Task: estimate the HSE06 + SOC result for holes in KBaPO4 [Pnma] (remark: The holes are so heavy that they may hop rather than move in bands, which the calculation assumes).
Answer: S at carrier concentration 1e+18 cm⁻³ and T = 600 K 828 μV/K, S at carrier concentration 1e+19 cm⁻³ and T = 600 K 630 μV/K, S at carrier concentration 1e+20 cm⁻³ and T = 600 K 432 μV/K and S at carrier concentration 1e+21 cm⁻³ and T = 600 K 233 μV/K

Q: What does r2SCAN + SOC give for conduction-band electrons in AuI (gold(I) iodide) [P4_2/ncm]?
A: The S at carrier concentration 1e+18 cm⁻³ and T = 600 K is -674 μV/K, the S at carrier concentration 1e+19 cm⁻³ and T = 600 K is -476 μV/K, the S at carrier concentration 1e+20 cm⁻³ and T = 600 K is -284 μV/K and the S at carrier concentration 1e+21 cm⁻³ and T = 600 K is -117 μV/K.

Task: estimate the HSE06 + SOC result for electrons in Na2PdSe2 [Cmc21].
Answer: S at carrier concentration 1e+18 cm⁻³ and T = 600 K -647 μV/K, S at carrier concentration 1e+19 cm⁻³ and T = 600 K -449 μV/K, S at carrier concentration 1e+20 cm⁻³ and T = 600 K -254 μV/K and S at carrier concentration 1e+21 cm⁻³ and T = 600 K -90 μV/K

Q: What does HSE06 + SOC give for conduction-band electrons in ordered PtTe0.5Se1.5 [C2/m]?
A: The S at carrier concentration 1e+18 cm⁻³ and T = 600 K is -142 μV/K, the S at carrier concentration 1e+19 cm⁻³ and T = 600 K is -283 μV/K, the S at carrier concentration 1e+20 cm⁻³ and T = 600 K is -212 μV/K and the S at carrier concentration 1e+21 cm⁻³ and T = 600 K is -84 μV/K.

Q: What does r2SCAN + SOC give for holes in rhombohedral sodium hexafluoroarsenate [R-3] (remark: The holes are so heavy that they may hop rather than move in bands, which the calculation assumes)?
A: The S at carrier concentration 1e+18 cm⁻³ and T = 600 K is 983 μV/K, the S at carrier concentration 1e+19 cm⁻³ and T = 600 K is 785 μV/K, the S at carrier concentration 1e+20 cm⁻³ and T = 600 K is 586 μV/K and the S at carrier concentration 1e+21 cm⁻³ and T = 600 K is 388 μV/K.

Task: estimate the r2SCAN + SOC result for holes in K2S5 (potassium pentasulfide) [P2_12_12_1].
Answer: S at carrier concentration 1e+18 cm⁻³ and T = 600 K 725 μV/K, S at carrier concentration 1e+19 cm⁻³ and T = 600 K 527 μV/K, S at carrier concentration 1e+20 cm⁻³ and T = 600 K 329 μV/K and S at carrier concentration 1e+21 cm⁻³ and T = 600 K 138 μV/K

Task: estimate the HSE06 + SOC result for conduction-band electrons in Ca3P2 (calcium phosphide) [C2/m].
Answer: S at carrier concentration 1e+18 cm⁻³ and T = 600 K -731 μV/K, S at carrier concentration 1e+19 cm⁻³ and T = 600 K -533 μV/K, S at carrier concentration 1e+20 cm⁻³ and T = 600 K -336 μV/K and S at carrier concentration 1e+21 cm⁻³ and T = 600 K -149 μV/K

Q: What does r2SCAN + SOC give for holes in AlRhF6 [R-3] (remark: The holes are so heavy that they may hop rather than move in bands, which the calculation assumes)?
A: The S at carrier concentration 1e+18 cm⁻³ and T = 600 K is 871 μV/K, the S at carrier concentration 1e+19 cm⁻³ and T = 600 K is 673 μV/K, the S at carrier concentration 1e+20 cm⁻³ and T = 600 K is 474 μV/K and the S at carrier concentration 1e+21 cm⁻³ and T = 600 K is 273 μV/K.

Q: What does r2SCAN + SOC give for conduction-band electrons in ordered RuAs1.5P0.5 [Pm] (remark: The undoped crystal's own electrons and holes change the coefficient by 10 μV/K or more up to 10¹⁹ per cm³ at 600 K and up to 10²⁰ at 900 K, and the second set's often at heavier doping and lower temperature too. Those values, of which some even have their sign reversed, hang on the gap, and on giving electrons and holes the same relaxation time. r2SCAN usually makes a gap too narrow. HSE06 gives these bands a gap of 0.84 eV)?
A: The S at carrier concentration 1e+18 cm⁻³ and T = 600 K is -178 μV/K, the S at carrier concentration 1e+19 cm⁻³ and T = 600 K is -417 μV/K, the S at carrier concentration 1e+20 cm⁻³ and T = 600 K is -239 μV/K and the S at carrier concentration 1e+21 cm⁻³ and T = 600 K is -93 μV/K.

Task: estimate the HSE06 result for holes in Sm2SCl4 [C2/c].
Answer: S at carrier concentration 1e+18 cm⁻³ and T = 600 K 767 μV/K, S at carrier concentration 1e+19 cm⁻³ and T = 600 K 569 μV/K, S at carrier concentration 1e+20 cm⁻³ and T = 600 K 371 μV/K and S at carrier concentration 1e+21 cm⁻³ and T = 600 K 173 μV/K

Q: What does HSE06 + SOC give for conduction-band electrons in KSbB2O6 [Cc]?
A: The S at carrier concentration 1e+18 cm⁻³ and T = 600 K is -525 μV/K, the S at carrier concentration 1e+19 cm⁻³ and T = 600 K is -329 μV/K, the S at carrier concentration 1e+20 cm⁻³ and T = 600 K is -149 μV/K and the S at carrier concentration 1e+21 cm⁻³ and T = 600 K is -43 μV/K.

Task: estimate the HSE06 + SOC result for holes in CaIn2P2 [P6_3/mmc].
Answer: S at carrier concentration 1e+18 cm⁻³ and T = 600 K 448 μV/K, S at carrier concentration 1e+19 cm⁻³ and T = 600 K 254 μV/K and S at carrier concentration 1e+20 cm⁻³ and T = 600 K 93 μV/K